Simulation summary

r2SCAN meta-GGA run on SrMg2Zn2O5 [C2/m] finished: average distance from Mg to its 5 nearest neighbors = 2.141 Å, average distance from Zn to its 5 nearest neighbors = 2.091 Å